Calculated properties

LiSnCl3 in #148, window: 120 400
functional: PBE
Raman shift of the strongest line from 120 to 400 cm⁻¹: 206 cm-1
absolute Raman efficiency of the dominant line in the 120–400 cm⁻¹ window: 383.7 10⁻⁹ per cm and steradian
total Raman scattering efficiency in the 120–400 cm⁻¹ range (excluding LO modes): 658.6 10⁻⁹ per cm and steradian
integrated intensity of the dominant Raman line in the 120 to 400 cm⁻¹ window normalised to the sum over all lines above 50 cm⁻¹ (LO lines excluded): 17 %
highest Γ-point phonon frequency without LO–TO splitting: 227 cm-1

SrPbF6 in #148, window: 120 400
functional: PBEsol
Raman shift of the strongest line from 120 to 400 cm⁻¹: 211 cm-1
absolute Raman efficiency of the dominant line in the 120–400 cm⁻¹ window: 132.8 10⁻⁹ per cm and steradian
total Raman scattering efficiency in the 120–400 cm⁻¹ range (excluding LO modes): 236.9 10⁻⁹ per cm and steradian
Raman area ratio A_peak/A_total (strongest peak within 120–400 cm⁻¹ over full spectrum): 16 %
highest Γ-point phonon frequency without LO–TO splitting: 502 cm-1

VO2F in #12, window: 120 400
functional: r²SCAN
Raman shift of the strongest line from 120 to 400 cm⁻¹: 140 cm-1
absolute Raman efficiency of the dominant line in the 120–400 cm⁻¹ window: 455.9 10⁻⁹ per cm and steradian
total Raman scattering efficiency in the 120–400 cm⁻¹ range (excluding LO modes): 1453.5 10⁻⁹ per cm and steradian
integrated intensity of the dominant Raman line in the 120 to 400 cm⁻¹ window normalised to the sum over all lines above 50 cm⁻¹ (LO lines excluded): 19 %
highest Γ-point phonon frequency without LO–TO splitting: 1127 cm-1

La2MoO6 in #142, window: 120 400
functional: r²SCAN
remark: with a line 82% as strong at 207 cm⁻¹
Raman shift of the strongest line from 120 to 400 cm⁻¹: 279 cm-1